| Formula | Case | Functional | Remark | Result |
|---|---|---|---|---|
| the reaction C2* → 2 C* on Ir(100) | - | harmonic transition-state theory on RPBE//rev-vdW-DF2 | - | base-10 logarithm of the forward reaction rate constant in s⁻¹ at 200 °C 1.2; base-10 logarithm of the forward reaction rate constant in s⁻¹ at 300 °C 3.3; base-10 logarithm of the forward reaction rate constant in s⁻¹ at 400 °C 4.8; log10 of the reverse rate coefficient in s⁻¹ per surface site at 300 °C, for unit coverages of the reacting species -7.9 |
| the reaction CH3OH* → CH3O* + H* on Ru(10-15) precovered with 2.2 tmm per nm² | 1.35 nm² cell, tmm: trimethylenemethane | harmonic transition-state theory on r2SCAN+rVV10//rev-vdW-DF2 | the same calculation in rev-vdW-DF2 missed its lab check on clean surfaces' barriers; the layer rearranges into a lower form than its reference; the layer has a lower arrangement that the search missed; counts from the reactant's rearranged layer; the top may be too high, as its layer is in a higher form than the reactant's; the search may have missed a lower arrangement of the layer | base-10 logarithm of the forward reaction rate constant in s⁻¹ at 200 °C 8.7; base-10 logarithm of the forward reaction rate constant in s⁻¹ at 300 °C 9.4; base-10 logarithm of the forward reaction rate constant in s⁻¹ at 400 °C 9.9; log10 of the reverse rate coefficient in s⁻¹ per surface site at 300 °C, for unit coverages of the reacting species 0.3 |
| reaction MoO2(acac)2* → MoO(acac)2* + O* on Mo(111) | acac: acetylacetonate | harmonic transition-state theory on r2SCAN+rVV10//rev-vdW-DF2 | the same calculation in rev-vdW-DF2 missed its lab check on barriers; only an estimate, as no saddle converged | base-10 logarithm of the forward reaction rate constant in s⁻¹ at 200 °C 7.4; base-10 logarithm of the forward reaction rate constant in s⁻¹ at 300 °C 8.4; base-10 logarithm of the forward reaction rate constant in s⁻¹ at 400 °C 9.2; log10 of the reverse rate coefficient in s⁻¹ per surface site at 300 °C, for unit coverages of the reacting species 0.5; log10 of the reaction probability per incident gas molecule at 300 °C 0.0 |
| oxygen loss from adsorbed HCOOH (HCOOH* → CHOH* + O*) on the Rh(211) slab carrying 1.7 preadsorbed C5H4Me groups per nm² | supercell area of 1.78 nm² | harmonic transition-state theory on optB88-vdW//rev-vdW-DF2 | the same calculation in rev-vdW-DF2 missed its lab check on clean surfaces' barriers; the layer has a lower arrangement that the search missed | base-10 logarithm of the forward reaction rate constant in s⁻¹ at 200 °C 3.1; base-10 logarithm of the forward reaction rate constant in s⁻¹ at 300 °C 4.6; base-10 logarithm of the forward reaction rate constant in s⁻¹ at 400 °C 5.7; log10 of the reverse rate coefficient in s⁻¹ per surface site at 300 °C, for unit coverages of the reacting species 3.7 |